DFT results

Co<sub>6</sub>Fe<sub>5</sub>Mn [C2/m], Ni-on-Co substitution (NiCo) (next to 6 Fe and 2 Mn), on 1 of 12 sublattice sites; DFT (PBEsol); near-Fermi-level density of states (DOS, window half-width ≈ 0.4 eV): 0.800 states/eV per atom; degree of spin polarisation around E<sub>F</sub>: -50.54 %; net spin magnetic moment per cell: 53 Bohr magnetons; maximum local spin moment: 3.016 Bohr magnetons
Ti<sub>6</sub>C<sub>2</sub>NO<sub>3</sub> [C2/m], neutral C vacancy (VC), supercell of 36 atoms; HSE06 hybrid DFT; near-Fermi-level density of states (DOS, window half-width ≈ 0.4 eV): 0.341 states/eV per atom
Al<sub>6</sub>Cu<sub>3</sub>Ni [P3m1]; r2SCAN meta-GGA; near-Fermi-level density of states (DOS, window half-width ≈ 0.4 eV): 0.230 states/eV per atom
Pd<sub>3</sub>Zr [Pm-3m]; AM05 (remark: doubtful: the average over energy may be far from the value at the Fermi level itself, and can even change the other way); near-Fermi-level density of states (DOS, window half-width ≈ 0.4 eV): 0.715 states/eV per atom
TaZrK<sub>2</sub>O<sub>6</sub> [Fm-3m], neutral K vacancy (VK), supercell of 30 atoms; MVS; near-Fermi-level density of states (DOS, window half-width ≈ 0.4 eV): 0.560 states/eV per atom
AlWNbTi [F-43m], neutral Ti on the W site (TiW), supercell of 32 atoms; r2SCAN meta-GGA; near-Fermi-level density of states (DOS, window half-width ≈ 0.4 eV): 0.626 states/eV per atom
MoNbN [P3m1]; DFT-LDA; near-Fermi-level density of states (DOS, window half-width ≈ 0.4 eV): 0.626 states/eV per atom
TaRu5 [C2/c], neutral Ta-on-Ru antisite (next to 10 Ru and 2 Ta), 36-atom cell; r2SCAN meta-GGA; near-Fermi-level density of states (DOS, window half-width ≈ 0.4 eV): 0.937 states/eV per atom
Nb<sub>10</sub>Si<sub>7</sub> [P-31m], As-on-Si substitution (AsSi) (6-fold site), on 1 of 14 sublattice sites; DFT-LDA; near-Fermi-level density of states (DOS, window half-width ≈ 0.4 eV): 0.518 states/eV per atom
Ga<sub>2</sub>Ag<sub>2</sub>Ca [P4/nmm], neutral N interstitial (N<sub>i</sub>), supercell of 30 atoms; r2SCAN meta-GGA; near-Fermi-level density of states (DOS, window half-width ≈ 0.4 eV): 0.372 states/eV per atom
Ti<sub>2</sub>HfN<sub>3</sub> [C2/m]; MS2; near-Fermi-level density of states (DOS, window half-width ≈ 0.4 eV): 0.385 states/eV per atom
AlPt<sub>2</sub>Y [R-3m]; rev-vdW-DF2; near-Fermi-level density of states (DOS, window half-width ≈ 0.4 eV): 0.472 states/eV per atom
Zr2ZnAl [I4/mmm], Ga substituting for Al, 1 in 8; HISS; near-Fermi-level density of states (DOS, window half-width ≈ 0.4 eV): 0.566 states/eV per atom
AlGa<sub>3</sub>Au<sub>4</sub>Sr<sub>2</sub> [C222], Ag-on-Au substitution (AgAu) (site 3 of 3), on 1 of 12 sublattice sites; DFT (PBEsol); near-Fermi-level density of states (DOS, window half-width ≈ 0.4 eV): 0.437 states/eV per atom
Ni<sub>3</sub>PdSr<sub>2</sub>Ge<sub>4</sub> [C222], Al-on-Ge substitution (AlGe) (site 1 of 3), on 1 of 12 sublattice sites; r2SCAN meta-GGA; near-Fermi-level density of states (DOS, window half-width ≈ 0.4 eV): 0.577 states/eV per atom
GaNiRu<sub>2</sub>Sc<sub>4</sub> [R-3m], Pb-on-Ga substitution (PbGa), on 1 of 4 sublattice sites; rev-vdW-DF2; near-Fermi-level density of states (DOS, window half-width ≈ 0.4 eV): 0.574 states/eV per atom
HfCo6As4 [P-6m2], P substituting for As (9-fold site), 1 in 12; DFT (PBEsol); near-Fermi-level density of states (DOS, window half-width ≈ 0.4 eV): 0.740 states/eV per atom
edgarite (FeNb<sub>3</sub>S<sub>6</sub>) [P6<sub>3</sub>22], In-on-Fe substitution (InFe), on 1 of 4 sublattice sites; DFT (PBEsol); near-Fermi-level density of states (DOS, window half-width ≈ 0.4 eV): 0.355 states/eV per atom; degree of spin polarisation around E<sub>F</sub>: 3.04 %; net spin magnetic moment per cell: 1.296 Bohr magnetons; maximum local spin moment: 0.591 Bohr magnetons
Pd5CuSn2 [Pbam]; HSE03; near-Fermi-level density of states (DOS, window half-width ≈ 0.4 eV): 0.321 states/eV per atom
romarchite (tin(II) oxide), Mo-on-Sn substitution (MoSn), on 1 of 16 sublattice sites; HSE06 hybrid DFT; near-Fermi-level density of states (DOS, window half-width ≈ 0.4 eV): 0.035 states/eV per atom; degree of spin polarisation around E<sub>F</sub>: 70.80 %; net spin magnetic moment per cell: 3.998 Bohr magnetons
Pd<sub>2</sub>Ta [Immm]; HSE06 hybrid DFT; near-Fermi-level density of states (DOS, window half-width ≈ 0.4 eV): 0.465 states/eV per atom
RuSr<sub>2</sub>LiO<sub>6</sub> [Fm-3m]; DFT-LDA; near-Fermi-level density of states (DOS, window half-width ≈ 0.4 eV): 0.475 states/eV per atom
NiPt<sub>2</sub>Ta [Pmmn], Ti-on-Ta substitution (TiTa), on 1 of 8 sublattice sites; HISS; near-Fermi-level density of states (DOS, window half-width ≈ 0.4 eV): 0.350 states/eV per atom
Ni<sub>4</sub>PtPd<sub>3</sub>Fe<sub>6</sub> [P1]; HSE03 (remark: doubtful: the cells may be in different spin or electronic states, so their differences needn't come from the stated change); near-Fermi-level density of states (DOS, window half-width ≈ 0.4 eV): 0.404 states/eV per atom; degree of spin polarisation around E<sub>F</sub>: -47.32 %; maximum local spin moment: 3.331 Bohr magnetons